Ag2Nb3Se6Te (010) (space group No. 38), 10.2 Å thick film by HSE06 (remark: doubtful) → density of states within about 0.2 eV of the Fermi level 0.194 states/eV per atom
Cd2Hg2Mg3Zn3Se10 (space group No. 6) by PBEsol → calculated band gap 0.4 eV
Zr3GeO8 (space group No. 121) by r²SCAN+D3(BJ) → calculated widest gap near the Fermi level 4.617 eV, calculated gap between filled and empty levels 4.617 eV
MgAu5Cu4 (space group No. 123) by r2SCAN → lattice constant a 3.203 Å, lattice constant c 14.69 Å, density 13.92 g/cm³, mean distance to the nearest neighbour 2.687 Å, shortest distance between two atoms 2.666 Å
NiBi2F8 (space group No. 12), isolated sheet, number of layers: 1 by rVV10 (remark: not the ground state) → ionization potential 7.5 eV
Ca2ZrPt3Ge4 (space group P-4m2), As substituting for Ge (site 2 of 3), 25% As by HSE06 → density of states within about 0.4 eV of the Fermi level 0.331 states/eV per atom
Sc2Te3 (11-20) (space group No. 148), 14.1 Å thick film by PBEsol → ionization potential 5.3 eV
InAlO3 (space group Pnma), (100) surface, 10.5 Å film by HSE06 → calculated band gap 3.4 eV